First-principles data

Crystal  Space group  Case  Method  Remark  Result  experimental value
V₂Ru₃Cu  P4/mmm, tetragonal  -  DFT (PBEsol)  -  density of states within about 0.2 eV of the Fermi level 0.499 states/eV per atom; shear modulus (Hill average) 110.0 GPa; Young's modulus (Hill average) 289.4 GPa; elastic constant C11 400.2 GPa; elastic constant C12 219.0 GPa; elastic constant C13 184.2 GPa  -
Y4O4I3Br  Cm  -  SevenNet-0+D3(BJ) (machine-learned potential)  -  formation energy -2.96 eV per atom  -
ordered CaCu₂Te₁.₅Se₀.₅  Cm, monoclinic  P = 3 GPa  DFT-LDA  -  calculated smallest direct gap 0.572 eV  -
SnPb3SSe3  Pmm2  -  optB88-vdW  doubtful: it includes the strain energy of another functional's geometry  formation energy -0.58 eV per atom  -
A15 niobium-tin  Pm-3n, cubic  +2% strain along the [111] axis, no transverse cell relaxation  HSE06 hybrid DFT  -  density of states within about 0.2 eV of the Fermi level 1.106 states/eV per atom; energy relative to the unstrained cell 0.800 meV/atom; uniaxial stress, positive in tension 3.069 GPa  -
half-Heusler ZrPdSn  -  -1% (111) biaxial strain  optB88-vdW  -  calculated smallest direct gap 0.897 eV  -
Ru₃IrNi₂  P3m1, trigonal  -  vdW-DF  -  formation energy 0.04 eV per atom  -
Hf4AsC2S  P-6m2  on the lattice of Hf4AuC2S  DFT (PBEsol)  -  resistivity at 300 K 29.6 μΩ cm  -
Ba2ScAgO4  P4/mmm  -  r2SCAN meta-GGA  -  static dielectric constant 18.4  -
wurtzite BeO  P63mc  -  GLLB-SC  -  calculated band gap 11.31 eV  band gap = 10.2 eV (bromellite)
Ga₂Al₂NSb₃  Cm, monoclinic  -  HSE06 hybrid DFT  -  formation energy -0.09 eV per atom  -
L12 TiPt₃  -  -2% [111] uniaxial strain  optB86b-vdW  -  density of states within about 0.2 eV of the Fermi level 0.467 states/eV per atom; mean Fermi velocity 2.440 10⁵ m/s; energy relative to the unstrained cell 7.328 meV/atom; uniaxial stress, positive in tension -7.708 GPa  -
LaThN₂I  P2₁/m, monoclinic  -  r²SCAN+SOC  -  formation energy -1.94 eV per atom  -
Ca₃SSe₂  Immm, orthorhombic  -  PET-OMat-S (machine-learned potential)  -  volume 25.4 Å³ per atom  -
Nb₂HfC₃  Immm, orthorhombic  using the Nb₂TiC₃ cell parameters  DFT (PBEsol)  -  density of states within about 0.2 eV of the Fermi level 0.290 states/eV per atom; Drude plasma energy (mean over directions) 6.376 eV; resistivity times mean free path, ρλ (mean over directions) 9.355 10⁻¹⁶ Ω m²  -
Rb₂PoCl₆  Fm-3m, cubic  -  r²SCAN+SOC  -  volume 31.4 Å³ per atom  -
AlSc₃O₆  R3, rhombohedral  -  DFT (PBEsol)  -  elastic constant C33 268.5 GPa; elastic constant C44 95.95 GPa; Poisson's ratio (Hill average) 0.294; longitudinal speed of sound in a polycrystal 8.889 km/s; transverse speed of sound in a polycrystal 4.799 km/s; elastic Debye temperature 723.9 K  -
BaLa₃Pd  Pm-3m, cubic  -  DFT (PBEsol)  without LO-TO splitting  highest zone-center phonon frequency 143 cm⁻¹  -
Zr₂Ag₃  P4/nmm, tetragonal  -  PET-MAD-S 1.6 (machine-learned potential)  -  lowest optical phonon at the zone centre (negative if imaginary) 51.48 cm⁻¹  -
MgVO₃  Cmcm, orthorhombic  -0.8% (100) biaxial strain  HISS  -  largest spin moment on one atom 0.779 μB; energy relative to the unstrained cell 1.648 meV/atom; mean in-plane stress, positive in tension -2.434 GPa  -
AgCuGa₂Te₃S  Cm, monoclinic  -  HSE06 hybrid DFT  -  formation energy -0.43 eV per atom  -
SiGe  Amm2  on the lattice of SiSn  DFT (PBEsol)  -  mean distance to the nearest neighbour 2.582 Å; mean distance from the Ge site to its 4 nearest neighbours 2.607 Å  -
AgNi₂Cu₃  P6/mmm, hexagonal  -  HSE06 hybrid DFT  -  formation energy 0.27 eV per atom  -
TiWAl  Cmcm  on the lattice of VWAl  DFT (PBEsol)  -  resistivity at 300 K 33.5 μΩ cm  -
BaSr₂Zn  I4/mmm, tetragonal  -  HSE06 hybrid DFT  -  formation energy -0.08 eV per atom  -
ZnS (zinc sulfide)  P6₃mc, hexagonal  -  HSE06 hybrid DFT  -  calculated smallest direct gap 3.392 eV  ZnS (sphalerite, F-43m): band gap = 3.6 eV (at Γ)
SbNbO₄  Cmc2₁, orthorhombic  ε_biax = +1.6% in the (001) plane, all other strains zero  r2SCAN meta-GGA  -  lowest optical phonon at the zone centre (negative if imaginary) 55.65 cm⁻¹  -
Ga₃VO₇  R3m, rhombohedral  -  HSE06 hybrid DFT  -  calculated smallest direct gap 5.012 eV  -
Mg2Y3In  P-3m1  -  DFT (PBEsol)  -  elastic constant C33 120.0 GPa; elastic constant C44 25.71 GPa; Poisson's ratio (Hill average) 0.261; longitudinal speed of sound in a polycrystal 4.456 km/s; transverse speed of sound in a polycrystal 2.534 km/s; elastic Debye temperature 283.0 K  -
ordered Mg₀.₄Hg₀.₄Zn₀.₂S  R3m, rhombohedral  ε_biax = -2.25% in the (11-20) plane, all other strains zero  DFT (PBEsol)  -  calculated smallest direct gap 0.551 eV  -
MgAl₂Se₄ spinel  -  -  r2SCAN meta-GGA  -  lowest optical phonon at the zone centre (negative if imaginary) 91.93 cm⁻¹  -
Hf8AlPb3  P422  -  DFT (PBEsol)  -  bulk modulus 106 GPa  -